Simulation summary

With r2SCAN meta-GGA, we obtain for an O atom (bonded to 2 In and 1 Ga; 2.80 Å from the defect) at an O vacancy (charge +2; the missing O was bonded to 1 In, 1 Ga and 1 Zn; nearest metals Zn at 2.2 Å, Ga at 2.5 Å, In at 2.7 Å, Ga at 3.2 Å and In at 3.4 Å) in amorphous InGaZnO4 cooled from the melt at 3 K/ps (remark: such values missed their lab check; a learned potential made the glass) a ¹⁷O quadrupolar coupling constant C_Q of 4.13 MHz and a quadrupolar asymmetry of 0.68.